First-principles data

We ran HSE06 on r2SCAN geometries on an O atom (bonded to 3 In; 3.92 Å from the defect) at interstitial H (charge -1; as H on metal; nearest metals In at 1.7 Å, In at 2.2 Å, Zn at 2.3 Å, Zn at 3.4 Å and In at 3.5 Å) in amorphous indium gallium zinc oxide with an atomic ratio of In:Ga:Zn = 10:1:1 (remark: such values missed their lab check; a learned potential made the glass; usually not the lowest form at this charge; includes a lasting rearrangement of the glass) and found that its electric quadrupole coupling constant C_Q of the O-17 nucleus is 4.78 MHz.

We ran r2SCAN-D4//ωB97X-D3(BJ) on the gas-phase ion-pair dissociation e⁻ + AsOI → AsI⁺ + O⁻ + e⁻ (remark: not checked against measurements) and found that its thermodynamic threshold energy at 0 K is 12.04 eV.

We ran DFT (LDA) on GaN in the flat-layer P6_3/mmc-type hexagonal structure (planarity imposed), with Be on 16.7% and Sn on 16.7% of cation sites (zero external stress, random alloy modelled by one Ga$_{32}$Be$_8$Sn$_8$N$_{48}$ SQS) (remark: not checked against measurements) and found that its a-axis lattice constant is 3.249 Å and its c lattice parameter is 4.833 Å.

We ran DFT-r2SCAN on wurtzite GaN with Gd on 33.3% of the cation sites ((0001) film at +3% biaxial strain, one quasi-random Ga32Gd16N48 cell, single domain) (remark: not checked against measurements) and found that its stiffness tensor element c$_{11}$ is 200 GPa, its stiffness tensor element c$_{12}$ is 98 GPa, its stiffness tensor element c$_{13}$ is 98 GPa, its stiffness tensor element c$_{33}$ is 203 GPa and its stiffness tensor element c$_{44}$ is 70 GPa.

When an O atom (bonded to 4 In at 2.14 to 2.25 Å) in amorphous-phase In$_2$O$_3$ (quenched, defect-free, sample ID 3) is calculated with LAK on r2SCAN geometries (remark: such values missed their lab check; a learned potential made the glass), the electric quadrupole coupling constant C_Q of the O-17 nucleus is 1.79 MHz.

When an In atom (bonded to 5 O at 2.04 to 2.29 Å) in amorphous InGaZnO$_4$ with a low mass density of 5.53 g cm⁻³ (quenched, defect-free, sample ID 2) is calculated with r2SCAN with semicore states (remark: such values missed their lab check, which had only other elements; a learned potential made the glass), the ¹¹⁵In nuclear quadrupole coupling constant (C_Q) is 409 MHz.

We ran r2SCAN+rVV10 on polar orthorhombic (Pca21) ZrO$_2$ with Sc on 6.25% of the cation sites and compensating vacancies on 1.56% of the O sites (uniform switching through the tetragonal structure, (001) film, ε$_{biax}$ = -1%, one quasirandom Zr$_{30}$Sc$_2$O$_{63}$ cell) (remark: this method missed its lab check; real films switch at far lower fields) and found that its homogeneous-switching coercive field from the path's steepest slope, forward is 8.4 MV/cm and its intrinsic coercive field for backward switching, from the steepest slope of the energy path is 7.9 MV/cm.

We ran DFT-PBEsol on the TiC(100)-supported Au_5 cluster (bare support) (non-reacted adsorption configuration) (remark: the same calculation in r2SCAN+rVV10 missed its lab check) and found that its energy of the heaped or upright form less the flat-lying form is -0.43 eV.

We ran r2SCAN+rVV10 on the coincidence interface of Mo(110) with two sheets of graphene (matched at 16:22 surface cells, rotated by 6.2°, graphene strained by -0.1% and -2.6%) (remark: an idealized interface; a lower structure may exist; its dispersion energy is unsure) and found that its lowest formation energy of an interfacial Mo vacancy (against bulk Mo) is 0.64 eV and its lowest formation energy of an interfacial Mo interstitial (against bulk Mo) is 3.99 eV.

When gaseous HfCp2 (name: bis(cyclopentadienyl)hafnium) is calculated with r2SCAN-D4//ωB97X-D3(BJ) (remark: not checked against measurements; a ground state's spin is unsure; more diffuse functions might bind the anion more), the adiabatic electron affinity EA_ad is 0.37 eV.

We ran harmonic transition-state theory on rev-vdW-DF2 on CHOH(a) → HCO(a) + H(a) on the Ni(111) facet (remark: this method missed its lab check on barriers) and found that its log10 of the rate constant of the forward reaction in s⁻¹ at 200 °C is 7.2, its log10 of the rate constant of the forward reaction in s⁻¹ at 300 °C is 8.3, its log10 of the rate constant of the forward reaction in s⁻¹ at 400 °C is 9.1 and its log10 of the reverse reaction rate per site in s⁻¹ at unit coverages and 300 °C is 3.6.

We ran PBE0-D3(BJ) on gaseous CdBr and found that its central-atom-to-ligand Cd-Br distance is 2.491 Å, its IAO partial charge of the central Cd atom is 0.71 e and its atoms-in-molecules (AIM) charge of the central Cd atom is 0.52 e.

When a defect pair of a nitrogen atom occupying an oxygen lattice site and the oxygen vacancy in α-aluminum oxide in R-3c, #167 (ground-state structure at each charge state q) is calculated with DFT-HSE06 (remark: not checked against measurements), the shift of the defect formation energy on -1.5% hydrostatic volume change, q = +1, Fermi level pinned at the valence band maximum is 114 meV, the shift of the defect formation energy on +1.5% hydrostatic volume change, q = +1, Fermi level pinned at the valence band maximum is -118 meV, the formation enthalpy change of the defect in charge state +1 with -2% equibiaxial strain in the (001) plane, Fermi energy at the valence-band edge is 232 meV, the formation enthalpy change of the defect in charge state +1 with +2% equibiaxial strain in the (001) plane, Fermi energy at the valence-band edge is -92 meV, the change in defect formation energy at -1% strain under uniaxial stress along [100] for charge state +1, most favorable orientation, Fermi level at the VBM is 21 meV and the change in defect formation energy at +1% strain under uniaxial stress along [100] for charge state +1, most favorable orientation, Fermi level at the VBM is -51 meV.

We ran harmonic transition-state theory on r2SCAN+rVV10//rev-vdW-DF2 on the reaction Mo(cyclo[CCHCHCHCHCH])(CO)3* → Mo(CO)3* + cyclo[CCHCHCHCHCH]* on Mo(110) (remark: the same calculation in rev-vdW-DF2 missed its lab check on barriers) and found that its log10 of the rate constant of the forward reaction in s⁻¹ at 200 °C is 7.3, its log10 of the rate constant of the forward reaction in s⁻¹ at 300 °C is 8.1, its log10 of the rate constant of the forward reaction in s⁻¹ at 400 °C is 8.7 and its log10 of the reverse reaction rate per site in s⁻¹ at unit coverages and 300 °C is 3.7.

We ran DD-PBE0 on HSE06 geometries on a defect pair of a nitrogen atom occupying an oxygen lattice site and the lanthanum vacancy in hexagonal lanthana in P-3m1, #164 (charge +1, spin 1/2, on the O site with 4 La at a mean 2.39 Å, about C1 symmetry, nucleus: La with 7 O at 2.30 to 2.78 Å, 3.73 Å from the atom with the most spin) and found that its spin density integrated over the atom's Voronoi cell is 0.006 electrons.

We ran transition-state theory on HSE06-D3(BJ)//r2SCAN+rVV10 on the reaction O-[C3H9Si]* + Ru(EtCp)(NC4H4) → O-Ru(NC4H4)* + [C3H9Si]EtCp (Ru(EtCp)(NC4H4) = (ethylcyclopentadienyl)(pyrrolyl)ruthenium) at a full inhibitor layer of (dimethylamino)trimethylsilane (bound by SiMe3(NMe2) + H* → SiC3H9* + C2H7N; 0.7 per nm²) on methylated amorphous SiO$_2$ with 2.8 Si-CH$_3$/nm² and 1.4 OH/nm² (model of SiOCH) (cell footprint 1.45 nm², gas pressure set to 10 Pa) (remark: not checked against measurements; a higher saddle may lie on the way; from a constrained structure, not a true saddle; one patch of a glass that a learned potential made; the slab may have a lower form; with estimated vibrations) and found that its log10[k(250 °C)/s⁻¹] for the adsorbed precursor state reacting is -34.4.